Calculated properties

We ran r2SCAN-L on Rh₃Zn₂Sb [P-3m1] and found that its DOS near EF (about ±0.2 eV) is 0.561 states/eV per atom.
We ran SCAN on HfTiCu₄In₂ [P4/mmm] and found that its DOS near EF (about ±0.2 eV) is 0.370 states/eV per atom.
When MnRuCoAl [F-43m] is calculated with r2SCAN, the DOS near EF (about ±0.2 eV) is 0.953 states/eV per atom, the average electron speed at the Fermi level is 1.377 10⁵ m/s, the near-EF spin polarization is 85.03 %, the Hill shear modulus is 92.38 GPa, the polycrystalline Young's modulus (Hill) is 240.4 GPa and the second-order elastic constant C11 is 257.9 GPa.
When NbTa₄Mo [P3m1] is calculated with LDA+SOC, the DOS near EF (about ±0.2 eV) is 1.189 states/eV per atom.
When TiPdZnIn [F-43m] is calculated with LDA, the DOS near EF (about ±0.2 eV) is 0.526 states/eV per atom and the average electron speed at the Fermi level is 3.885 10⁵ m/s.
When SrAuCuSi₂ [I-4m2] (uniaxially strained by +0.8% along [001]) is calculated with r2SCAN, the DOS near EF (about ±0.2 eV) is 0.296 states/eV per atom, the E_strain is 0.444 meV per atom and the uniaxial stress (+ tensile, − compressive) is 0.991 GPa.
We ran WC+SOC on Ba₂Rh [Fm-3m] (lattice parameters set to Sr₂Rh values) and found that its DOS near EF (about ±0.2 eV) is 0.719 states/eV per atom and its average electron speed at the Fermi level is 4.511 10⁵ m/s.
When Zr₃NbGa₂N₂ [P3m1] (lattice parameters set to Ti₃NbGa₂N₂ values) is calculated with r2SCAN+SOC, the DOS near EF (about ±0.2 eV) is 0.394 states/eV per atom.
When rocksalt TaC (uniaxially strained by +3% along [111]) is calculated with PBEsol, the DOS near EF (about ±0.2 eV) is 0.315 states/eV per atom, the average electron speed at the Fermi level is 9.401 10⁵ m/s and the uniaxial stress (+ tensile, − compressive) is 13.28 GPa.
We ran PBEsol on Mo₅Al [Cmmm] and found that its DOS near EF (about ±0.2 eV) is 0.940 states/eV per atom, its Hill shear modulus is 84.68 GPa, its polycrystalline Young's modulus (Hill) is 227.7 GPa, its directionally averaged bare plasma frequency is 5.127 eV, its mean ρ0 × λ over crystal directions is 7.942 10⁻¹⁶ Ω m² and its Poisson's ratio (Voigt–Reuss–Hill average) is 0.344.
When Zr₂InN [R3m] is calculated with AM05, the DOS near EF (about ±0.2 eV) is 0.442 states/eV per atom and the average electron speed at the Fermi level is 3.859 10⁵ m/s.
When BaPdGe₃ [I4mm] (at p = 0.5 GPa) is calculated with SCAN, the DOS near EF (about ±0.2 eV) is 0.366 states/eV per atom.
We ran r2SCAN+rVV10 on Ni2In3 [P-3m1] (-1.6% uniaxial strain along [11-20]) and found that its DOS near EF (about ±0.2 eV) is 0.305 states/eV per atom, its E_strain is 1.814 meV per atom and its uniaxial stress (+ tensile, − compressive) is -2.115 GPa.
We ran TM on Zr₂AgAl [I4/mmm] and found that its DOS near EF (about ±0.2 eV) is 0.855 states/eV per atom and its average electron speed at the Fermi level is 3.961 10⁵ m/s.
When Ir₇Al [Fm-3m] is calculated with HSE06, the DOS near EF (about ±0.2 eV) is 0.709 states/eV per atom.
We ran r2SCAN on LaNiAs [I4₁md] (lattice parameters set to LaPtAs values) and found that its DOS near EF (about ±0.2 eV) is 0.495 states/eV per atom.
When Hf₂TaTiN₂ [Amm2] (lattice parameters set to Hf₂ZrTiN₂ values) is calculated with HSE06, the DOS near EF (about ±0.2 eV) is 0.327 states/eV per atom.
When LaPd [Cmcm] is calculated with r2SCAN+SOC, the DOS near EF (about ±0.2 eV) is 0.750 states/eV per atom and the average electron speed at the Fermi level is 5.065 10⁵ m/s.
When HfZrAg2 [P4mm] is calculated with LAK, the DOS near EF (about ±0.2 eV) is 0.558 states/eV per atom and the average electron speed at the Fermi level is 4.395 10⁵ m/s.
We ran rVV10 on HfTiSe2Te2 [Pm] (+1.5% biaxial strain in the (100) plane) and found that its DOS near EF (about ±0.2 eV) is 0.369 states/eV per atom, its E_strain is 3.427 meV per atom and its avg. in-plane stress (+ = tension) is 1.417 GPa.
When Hf₂PdH₂ [I4/mmm] is calculated with LDA, the DOS near EF (about ±0.2 eV) is 0.573 states/eV per atom.
When Mg2Pd3Ga [P-3m1] (on the lattice of Mg2Pd3Sn) is calculated with PBEsol+SOC, the DOS near EF (about ±0.2 eV) is 0.417 states/eV per atom.
When Zr3TaC [Pm-3m] is calculated with LDA+SOC, the DOS near EF (about ±0.2 eV) is 0.911 states/eV per atom.
We ran r2SCAN on ordered Ge₀.₂₅Sn₀.₆₂₅Si₀.₁₂₅ [Cmm2] (+3% (001) biaxial strain, out-of-plane dimension fixed) and found that its DOS near EF (about ±0.2 eV) is 0.096 states/eV per atom, its E_strain is 18.73 meV per atom and its avg. in-plane stress (+ = tension) is 2.969 GPa.
We ran r2SCAN+rVV10 on Fe2CoGe [P4/mmm] (+0.5% biaxial strain in the (100) plane) and found that its DOS near EF (about ±0.2 eV) is 0.657 states/eV per atom, its average electron speed at the Fermi level is 4.162 10⁵ m/s, its near-EF spin polarization is -46.79 %, its max. atomic spin moment ms is 2.887 μB, its E_strain is 0.311 meV per atom and its avg. in-plane stress (+ = tension) is 0.829 GPa.
When Ag₂CdPbO₄ [I-42m] is calculated with PBEsol+D3(BJ), the DOS near EF (about ±0.2 eV) is 0.341 states/eV per atom.
We ran TM on Sr₂ZnCuAs₂ [P-6m2] and found that its DOS near EF (about ±0.2 eV) is 0.490 states/eV per atom.
We ran OFR2 on Zr₂CuAs₄ [P-4m2] and found that its DOS near EF (about ±0.2 eV) is 0.233 states/eV per atom.
We ran r2SCAN on V₃Mo₃Si₂ [R32] and found that its DOS near EF (about ±0.2 eV) is 0.392 states/eV per atom.
We ran optB88-vdW on TaMoCN [R3m] (on the lattice of TaNbCN) and found that its DOS near EF (about ±0.2 eV) is 0.377 states/eV per atom and its average electron speed at the Fermi level is 5.376 10⁵ m/s.
We ran AM05 on PdSiTe [F-43m] and found that its DOS near EF (about ±0.2 eV) is 0.222 states/eV per atom, its average electron speed at the Fermi level is 4.714 10⁵ m/s, its Hill shear modulus is 15.13 GPa, its polycrystalline Young's modulus (Hill) is 43.27 GPa, its second-order elastic constant C11 is 136.7 GPa and its second-order elastic constant C12 is 85.37 GPa.
When Ti₂Si [P4/nmm] is calculated with BEEF-vdW, the DOS near EF (about ±0.2 eV) is 0.936 states/eV per atom.